First-principles data

Task: estimate the r2SCAN-D4/SMD//B3LYP-D4 result for the breaking of the Si–H bond in SiHF₂-H by aqueous OH⁻ (microsolvated by 3 extra waters, 1 mol/L etchant, associative route, not the most favorable path found) (remark: this method missed its lab check; rough, as a constrained structure stands in for a saddle).
Answer: ΔG‡(25 °C, largest rise from reactants or any earlier minimum) 62.8 kJ mol⁻¹

Q: What does HSE06-D3(BJ)//r2SCAN+rVV10 with a ωB97M-V cluster correction give for the etch step (*Ge)3GeH + HCl(g) → (*Ge)3GeCl + H2(g) (HCl replacing H) on H-covered Ge(111) with one adatom bound to each topmost Ge (1.25 nm² surface cell) (remark: not checked against measurements)?
A: The binding energy of the reactant to the surface (negative if bound) is -0.13 eV, the relative energy of the separated products (separated reactants = 0) is -0.69 eV, the energy of the adsorbed products relative to the separated reactants is -0.74 eV and the desorption energy E_des of the volatile product is 0.05 eV.

Task: estimate the hybrid DFT (HSE06) result for a Co-on-Ga substitution (CoGa) in GaN (defect charge 0, total spin 2, approximate point group Cs).
Answer: combined contribution of all cobalt atoms to the net spin magnetisation 3.04 electrons, combined contribution of all gallium atoms to the net spin magnetisation 0.08 electrons and combined contribution of all nitrogen atoms to the net spin magnetisation 0.88 electrons

Q: What does PBE0-D3(BJ)//ωB97X-D3(BJ) give for the gas-phase dissociative ionization e⁻ + InMe2(AsH3) → InMe(AsH3) + CH3⁺ + 2 e⁻ (remark: not checked against measurements)?
A: The 0 K thermochemical threshold energy is 11.17 eV.

Task: estimate the DFT (r2SCAN) result for an In atom (bonded to 5 O; 2.67 Å from the defect) at interstitial H (charge +1; as a hydroxyl; nearest metals Zn at 2.2 Å, In at 2.5 Å, In at 2.6 Å, Ga at 2.6 Å and In at 2.7 Å) in amorphous form of InGaZnO₄ (remark: such values missed their lab check, which had only other elements; a learned potential made the glass).
Answer: QCC C_Q for In-115 -248 MHz and quadrupolar asymmetry parameter ηQ 0.68

Task: estimate the r2SCAN on HSE06 geometries result for an Os interstitial defect (Osᵢ) in Si (q = 0, S = 1, ~Td).
Answer: combined contribution of all osmium atoms to the net spin magnetisation 0.74 electrons and combined contribution of all silicon atoms to the net spin magnetisation 1.25 electrons

Q: What does r2SCAN+rVV10//rev-vdW-DF2 give for CH₃Cl/TiSi(210) (Si termination, lattice parameters b < c < a) (remark: the same calculation in rev-vdW-DF2 missed its lab check)?
A: The adsorption energy E_ads (negative = bound) is -0.77 eV and the formation energy w.r.t. CH₄(g) + HCl(g) + H₂(g) is 0.17 eV.

Task: estimate the RPBE//rev-vdW-DF2 result for Mo(110) with adsorbed CH₃C(CH)CH₂ (remark: the same calculation in rev-vdW-DF2 missed its lab check).
Answer: reaction energy of formation from gaseous CH₄ and gaseous H₂ 3.36 eV

Task: estimate the r2SCAN+rVV10 result for HCl adsorbed on bare W-terminated WC(0001) (non-dissociative adsorption, θ = 1.14 nm⁻²) (remark: at best metastable, as a reacted form is lower in r2SCAN+rVV10).
Answer: surface preparation energy (distortion to the adsorption geometry) 0.03 eV, deformation energy of the adsorbate 0.00 eV, interaction energy of the deformed adsorbate and surface -0.44 eV, nonlocal dispersion contribution to the adsorption energy -0.18 eV, ΔE_ZPE on adsorption 0.04 eV and highest harmonic wavenumber of the adsorbate 2781 1/cm

Q: What does HSE06 (partly with r2SCAN force constants) + T-matrix and Boltzmann transport give for a K-on-Al substitution (KAl) in AlN (-2 charge state, 1 × 10²⁰ defects per cm³, excluding scattering by free carriers, isotropic average) (remark: the same calculation in r2SCAN missed its lab check on dopants that give free carriers; the defect's scattering is probably a little low)?
A: The κL reduction at 300 K is 64 % and the extra thermal resistivity at T = 300 K is 5.2 m K/kW.

Q: What does harmonic transition-state theory on RPBE//rev-vdW-DF2 give for the reaction Al(C2H5)2* + TiCl4* → Al(C2H5)2Cl* + TiCl3* on Al-terminated γ-TiAl(110) (remark: may include the slab's own magnetism; the program warned about an electronic state; a reactant or product has no intact minimum)?
A: The log10 of the reverse reaction rate per site in s⁻¹ at unit coverages and 300 °C is 9.4.

Q: What does LAK ΔSCF on r2SCAN geometries give for the mean line of the regular O atoms 3 to 5.5 Å from the metal in the monoclinic HfO2(001) in a stack of m-HfO₂(001) with TiN(111) top and bottom electrodes (remark: one small model of the interface; the oxide's binding energies are probably too high)?
A: The O 1s XPS peak position in binding energy (EF = 0, calibrated to one measured peak) is 531.45 eV.

Task: estimate the rev-vdW-DF2 result for H atom transfer from adsorbed CH₃C to the Al-terminated RuAl(100) surface, leaving CH₂C*.
Answer: transition-state C–H bond length for the bond being broken 1.85 angstrom, magnitude of the TS imaginary frequency with the slab atoms held fixed 514 1/cm, net Bader charge on the adsorbate in the activated complex -2.02 e and zero-point energy correction to the forward activation energy -0.14 eV

Task: estimate the HSE06 ΔSCF on r2SCAN geometries result for an O atom (neighbours Zn at 1.91 Å (which has 4 O), Zn at 1.99 Å (5 O), In at 2.13 Å (5 O), Zn at 2.35 Å (5 O)) in amorphous phase of In-Ga-Zn-O with 5:1:3 cation stoichiometry (undefected host, quenched structure no. 2) (remark: not checked against measurements; a learned potential made the glass).
Answer: O 1s BE shift vs. mean O BE of the defect-free film -0.22 eV

Task: estimate the r2SCAN on HSE06 geometries result for a Ru-on-Hf substitution (RuHf) in monoclinic HfO₂ [P2₁/c, no. 14] (charge -3, spin 1/2, about C1 symmetry, nucleus: Ru with 4 O at 2.02 to 2.13 Å and 1 Hf at 2.67 Å, part of the defect and with the most spin) (remark: this charge is never the stable one).
Answer: spin-up minus spin-down electron count in the atom's Voronoi cell 0.933 electrons

Task: estimate the rev-vdW-DF2 result for NH2NH adsorbed on Ru(10-15) (remark: this method missed its lab check).
Answer: reaction energy of formation from gaseous NH₃ and gaseous H₂ -0.06 eV

Q: What does PBE0-D3(BJ) give for the gas-phase reaction SeCl(NMe2) → SeCl + NMe2?
A: The Se-N bond distance to the departing ligand in the reactant complex is 1.777 angstrom, the Wiberg-Mayer bond order to the leaving group (total) is 1.09, the relaxed stretching force constant of the bond being broken is 354 N/m, the sum of Bader atomic charges over the leaving ligand in the reactant is -0.27 e and the De to unrelaxed fragments is 259 kJ mol⁻¹.

Task: estimate the B3LYP-D4/C-PCM result for transition state 2 of the aqueous-phase MoO₂(OH)-OMoO₂OH + NH₃ reaction (Mo–O scission, cluster model of MoO₃) (3 further explicit waters, etchant at 1 mol/L, a path on which the metal first binds the new group; at this point: Mo-O breaks) (remark: the vibrations don't confirm a saddle).
Answer: Mo-O bond distance (bond to the leaving group) 3.335 angstrom and imaginary-mode frequency νi (magnitude) 30 1/cm

Q: What does ωB97M-V/SMD//B3LYP-D4 give for the aqueous cleavage of the Si-O bond of Si(CH(CH3)2)(OH)2-OSiH3 (a cluster model of a low-k film or a silane's monolayer) by OH⁻ (with 3 extra explicit water molecules and 1 M etchant, via an associative route) (remark: this method missed its lab check)?
A: The ΔG‡(25 °C, largest rise from reactants or any earlier minimum) is 57.0 kJ mol⁻¹, the common logarithm of the transition-state theory (TST) rate per bond per second in 1 molar etchant at 25 °C is 2.8 and the common logarithm of the per-bond second-order rate constant k2 in L mol⁻¹ s⁻¹ (Eyring theory, 25 °C, infinite dilution) is 4.8.

Task: estimate the DFT (r2SCAN) result for Nb.
Answer: lattice parameter a 3.3034 angstrom
In experiments on Nb (Im-3m), a = 3.301 Å (bcc, 298 K).

Task: estimate the hybrid DFT (HSE06) result for O vacancy with added N near the amorphous Al₂O₃/amorphous InGaZn₄O₇ interface (0.2 Å into the a-Al₂O₃ from interface 1) (remark: one site in one model; a nearby site is lower; a lower state of another sort isn't counted; a lower structure may be missing; includes a wider rearrangement of the stack; not checked against measurements).
Answer: energy required to remove the N atom to a free neutral atom at fixed defect charge +2 2.22 eV, N binding energy with EF at the valence band edge of a-InGaZn₄O₇ (free-atom reference, positive = bound) 2.88 eV and binding energy Eb referenced to an isolated N atom, positive for a bound state, for the Fermi level at the middle of the amorphous InGaZn₄O₇ band gap 2.22 eV

Task: estimate the PBE0-D3(BJ) result for gaseous InH3(PMe3).
Answer: In-H bond length (central atom to ligand) 1.740 angstrom, In-P bond length (central atom to ligand) 2.665 angstrom, intrinsic atomic orbital (IAO) charge of the central In atom 0.20 e and Q_Bader of the central In 1.02 e

Q: What does hybrid DFT (HSE06) give for the C–P complex (CSi–PSi) in beta-Si₃N₄ [P6₃/m, no. 176] (ground-state configuration in each charge state) (remark: not checked against measurements)?
A: The algebraically smallest eigenvalue of Pij, the elastic dipole tensor, in the -1 charge state with EF at the valence-band edge (positive if the crystal expands) is -13.5 eV, the P2 (principal elastic dipole components ordered P1 ≤ P2 ≤ P3, positive = expansive), q = -1, EF = E_VBM is -13.1 eV and the largest principal elastic dipole component, q = -1, Fermi level referenced to and set at the VBM (positive sign for lattice dilation) is 0.7 eV.

Q: What does DFT (r2SCAN) give for an excess Li atom in non-crystalline La₂O₃ (net charge +1, mean of per-cell minimum-energy sites) (remark: this method missed its lab check; a learned potential made the glass)?
A: The first-neighbour distance of the Li atom is 1.86 angstrom.

Q: What does transition-state theory on optB88-vdW//r2SCAN+rVV10 give for the reaction OH* + BuPO3H2 → O2P(OH)Bu* + H2O (BuPO3H2 = butylphosphonic acid) on amorphous MoO₃, OH coverage 4.1 nm⁻² (native MoOx model) (A = 1.46 nm², P = 10 Pa) (remark: not checked against measurements; one patch of a glass that a learned potential made; the path is probably at a poor site)?
A: The kB T² d ln k_des/dT for the gaseous product at 250 °C is 1.04 eV and the log10 of the desorption rate constant of the gaseous product in s⁻¹ at 250 °C is 7.0.

Task: estimate the DFT-PBEsol result for the step along [010] on the Al-ended (100) surface of NiAl [Pm-3m] (unreconstructed, one layer high, from the vicinal (501) surface with terraces 14.3 Å wide, second lowest-energy edge termination in PBEsol at midway chemical potentials, whose least coordinated atom is Al with 6 neighbours, with 0.5 more Al atoms per period than the crystal and its terraces would have, mean over the Ni atoms with 13 neighbours within 2.98 Å).
Answer: outward displacement from the bulk position normal to the vicinal surface 0.08 angstrom, average relative bond-length change Δd/d_bulk 0.7 % and centre of the occupied d band (εd − EF) -2.37 eV

Task: estimate the transition-state theory on r2SCAN+rVV10 result for tetrakis(dimethylamido)hafnium adsorbed on a full inhibitor layer of trimethoxy(propyl)silane (bound by Si(nPr)(OMe)3 → SiC5H13O2* + CH3O*; 1.7 per nm²), less one molecule per cell, on bare TiN(100) (1.78 nm² cell, gas at 10 Pa) (remark: not checked against measurements; its electronic state is in doubt; with estimated vibrations).
Answer: log10 θeq of the intact molecule at 250 °C, neglecting reactions -5.5

Q: What does TASK give for interstitial H near the interface of nitrided SiO2 on the polar faces of 4H-SiC (1.2 Å into the amorphous SiO2 from interface 2, the C face, (000-1), of 4H-SiC against nitrided SiO2, bonded to 1 N at charge +1, bonded to 1 O at charge -1) (remark: one site in one model; the H stays a proton, with its electrons on the stack's own atoms; its depth differs with its charge; the same calculation in HSE06 missed its lab check)?
A: The (+1/-1) charge transition level above the VBM of 4H-SiC is 1.55 eV.

Task: estimate the r2SCAN+rVV10 result for the P21/c monoclinic phase of ZrO₂ with Al dopants at 6.25% of cation sites and charge-neutralizing O vacancies at 1.56% of sites (Zr₃₀Al₂O₆₃ SQS supercell, one configuration, matched to the polar phase's (111) plane at +2% biaxial strain, own lowest-energy orientation) (remark: not checked against measurements).
Answer: pseudocubic lattice parameter, shortest axis 4.970 angstrom, pseudocubic lattice parameter bpc, with apc ≤ bpc ≤ cpc 5.126 angstrom and longest pseudocubic axis 5.299 angstrom

Task: estimate the B2GP-PLYP-D3(BJ)//ωB97X-D3(BJ) result for the gas-phase dissociative electron attachment e⁻ + WCl2Br2 → WCl2Br⁻ + Br (remark: not checked against measurements).
Answer: 0 K thermochemical threshold energy 1.58 eV

Q: What does ωB97M-V//ωB97X-D3(BJ) give for the reaction PbBr⁺(g) → Pb(g) + Br⁺(g) (remark: not checked against measurements; an atom's spin-orbit lowering may be too small)?
A: The dissociation energy at 0 K is 7.13 eV.

Q: What does DD-RSH-CAM give for Sc on Al's site in CuAu-ordered GaAlAs2 [P-4m2] (an ordered alloy)?
A: The only stable charge state q is 0.00 e.